PET-MAD-S 1.6 (machine-learned potential) gives RuNiGe2 (P21/m, monoclinic) (biaxially strained by -2.4% in the (001) plane) an atomic volume of 14 Å³ per atom.

DFT-LDA predicts that Ta3Al5 (Pmmm, orthorhombic) has a mean density of states in a window of roughly ±0.2 eV centred on EF of 0.503 states/eV per atom.

DFT (PBEsol) gives Si6GeSn5 (P3m1) (-2% biaxial strain in the (0001) plane) an atomic volume of 26 Å³ per atom.

GFN1-xTB (tight binding) predicts that HfTi3O8 (C2/m, monoclinic) (biaxially strained by +2% in the (100) plane) has an atomic volume of 10 Å³ per atom.

Experiment gives Cu2O (Pn-3m) a band gap of 2.1 eV (direct). GW (G0W0@PBEsol) gives cuprite (Cu2O) a calculated minimum direct energy gap of 1.157 eV.

DFT (PBEsol) gives rock salt LaP (Fm-3m, cubic) (biaxially strained by -1.5% in the (001) plane) (remark: without LO-TO splitting) an ω_max(Γ) of 194 cm-1.

DFT (PBEsol) predicts that a 2D sheet of InSbS3 has a lowest zone-centre optic mode frequency (negative when imaginary) of 43.60 cm-1.

PET-OMat-S (machine-learned potential) predicts that LuNi2B2C (I4/mmm) (+1% biaxial strain in the (110) plane) has an atomic volume of 11 Å³ per atom.

DFT (PBE) gives HfTiRu2O8 (P2/m, monoclinic) (remark: doubtful: the average over energy may be far from the value at the Fermi level itself, and can even change the other way) a mean density of states in a window of roughly ±0.4 eV centred on EF of 0.662 states/eV per atom.

DFT (PBEsol) gives NiSi2 (Fm-3m) (+1.5% biaxial strain in the (111) plane) a calculated bandgap energy of 0.0 eV.

SCAN gives Sn2ZrTiO6 (P4mm, tetragonal) an electron band mass of 1.04 m_e.

DFT (PBEsol) predicts that Ni3Cu5 (Cm) has a lattice parameter along the a axis of 7.876 Å, a b-axis lattice constant of 3.538 Å, a cell length c of 7.049 Å, a calculated density of 9.331 g cm⁻³, an average distance from each atom to its closest neighbor of 2.467 Å and a cell angle beta (conventional cell) of 116.5 degrees.

MACE-MPA-0+D3(BJ) (machine-learned potential) predicts that Ba2TiPbO6 (Amm2, orthorhombic) ([100] axis strained uniaxially by -3%) has an atomic volume of 15 Å³ per atom.

r2SCAN meta-GGA gives PtOSe (P3m1) (on the lattice of PtOTe) (remark: doubtful: the gap is so narrow that the bands may be crossed or inverted) a calculated minimum direct energy gap of 0.738 eV.

MACE-MPA-0 (machine-learned potential) predicts that CSi5N8 (R-3m, rhombohedral) has a bulk elastic modulus of 295 GPa.

optB88-vdW gives BaCd2S3 (Cmmm, orthorhombic) an atomic volume of 28 Å³ per atom.

DFT (PBEsol) gives Al4PBi2Sb (Pmm2, orthorhombic) an atomic volume of 28 Å³ per atom.

PBE+D3(BJ) gives MoReS2Se2 (P3m1, trigonal) an atomic volume of 18 Å³ per atom.

rigid-ion Morse (force field) gives BaSrO2 (R-3m, rhombohedral) (ordered variant in R-3m) an atomic volume of 19 Å³ per atom.

DFT (PBEsol) gives NiAg3 (Pm-3m, cubic) a Fermi-surface average of vF of 4.938 10⁵ m/s, a shear modulus (VRH average) of 37.75 GPa, an E_Hill of 103.7 GPa, an elastic stiffness constant C11 of 161.5 GPa, an elastic stiffness constant C12 of 124.2 GPa and an elastic stiffness constant C44 of 60.32 GPa.

DFT (PBEsol) gives Al3As2Sb (P3m1, trigonal) (+1% biaxial strain parallel to (0001), zero out-of-plane strain) an electron band mass of 0.19 m_e.

DFT (PBE) gives La2IrCuSb4 (P-4m2, tetragonal) a heat of formation of -0.7 eV per atom.

DFT (PBE) gives Ca2TiSiO6 (P4/mmm, tetragonal) ([001] axis strained uniaxially by -0.75%) a strain averaged over the two transverse directions of 0.184 %.

PET-OMat-S+D3(BJ) (machine-learned potential) gives WMoS2Se2 (P3m1, trigonal) (biaxially strained by +1% in the (0001) plane) an atomic volume of 19 Å³ per atom.